formula  space group  method  result
CsRbZn2P2  P-3m1  PET-OMAD-S (machine-learned potential)  shear modulus (VRH average) 27.31 GPa; Young's modulus (Voigt–Reuss–Hill average) 66.07 GPa; c11 104.2 GPa; c12 27.20 GPa; c13 10.42 GPa; c33 56.86 GPa
In4NP2As  #8  DFT-PBEsol  shear modulus (VRH average) 30.35 GPa; Young's modulus (Voigt–Reuss–Hill average) 79.87 GPa; ν (Hill average) 0.316; Vickers hardness predicted by an empirical model 4.584 GPa; polycrystalline longitudinal sound velocity 4.541 km s⁻¹; polycrystalline transverse sound velocity 2.357 km s⁻¹
Sb4CuNiC2S4  #8  PET-OMat-S (machine-learned potential)  shear modulus (VRH average) 18.97 GPa; Young's modulus (Voigt–Reuss–Hill average) 51.61 GPa; highest Γ-point phonon frequency of the simulation cell 398.4 1/cm; ν (Hill average) 0.360; polycrystalline longitudinal sound velocity 3.964 km s⁻¹; polycrystalline transverse sound velocity 1.851 km s⁻¹
barium manganese tungsten oxide BaMnWO6  #149  SevenNet-l3i5 (machine-learned potential)  shear modulus (VRH average) 36.74 GPa; Young's modulus (Voigt–Reuss–Hill average) 96.42 GPa; c11 172.0 GPa; c12 80.41 GPa; c13 46.11 GPa; c33 111.9 GPa
hafnium zirconium silicide HfZr5Si3  #38  PET-MAD-S 1.6 (machine-learned potential)  shear modulus (VRH average) 61.68 GPa; Young's modulus (Voigt–Reuss–Hill average) 156.9 GPa; highest Γ-point phonon frequency of the simulation cell 401.1 1/cm; energy of mixing ΔE_mix (reference states: Hf2Si and Zr2Si, both in space group P-62m) -15.37 meV per atom; ν (Hill average) 0.272; polycrystalline longitudinal sound velocity 5.411 km s⁻¹
Fe6Co  R-3m  PET-OMat-S (machine-learned potential)  shear modulus (VRH average) 85.82 GPa; Young's modulus (Voigt–Reuss–Hill average) 216.5 GPa; c11 278.9 GPa; c12 95.50 GPa; c13 79.14 GPa; c33 293.6 GPa
PtHf2S4Se2  #156  BEEF-vdW  shear modulus (VRH average) 17.16 GPa; Young's modulus (Voigt–Reuss–Hill average) 42.51 GPa; c11 125.6 GPa; c12 27.21 GPa
CoPt4Zn  P4/mmm  PET-OMat-S (machine-learned potential)  shear modulus (VRH average) 75.74 GPa; Young's modulus (Voigt–Reuss–Hill average) 201.8 GPa; c11 355.6 GPa; c12 101.4 GPa; c13 158.2 GPa; c33 264.3 GPa
IrNiSi4  R-3m  SevenNet-l3i5 (machine-learned potential)  shear modulus (VRH average) 14.69 GPa; Young's modulus (Voigt–Reuss–Hill average) 42.59 GPa; c11 155.4 GPa; c12 113.9 GPa; c13 144.4 GPa; c33 212.5 GPa
lanthanum palladium gallium germanide LaPd2GaGe  #129  PET-OMat-S (machine-learned potential)  shear modulus (VRH average) 22.07 GPa; Young's modulus (Voigt–Reuss–Hill average) 61.71 GPa; c11 139.7 GPa; c12 63.41 GPa; c13 95.74 GPa; c33 119.0 GPa
magnesium scandium sulfide MgScS2  #166  PET-MAD-S 1.6 (machine-learned potential)  shear modulus (VRH average) 52.75 GPa; Young's modulus (Voigt–Reuss–Hill average) 133.3 GPa; c11 159.4 GPa; c12 52.15 GPa; c13 67.24 GPa; c33 151.6 GPa
Sc2Ir3Zn intermetallic  #164  PET-OMat-S (machine-learned potential)  shear modulus (VRH average) 54.65 GPa; Young's modulus (Voigt–Reuss–Hill average) 147.7 GPa; c11 257.2 GPa; c12 125.3 GPa; c13 112.0 GPa; c33 275.8 GPa